Calculated properties

PET-OMAD-S (machine-learned potential) run on AgIn (Pm-3m) finished: elastic stiffness constant C11 = 54.35 GPa, elastic stiffness constant C12 = 69.34 GPa, elastic stiffness constant C44 = 0.38 GPa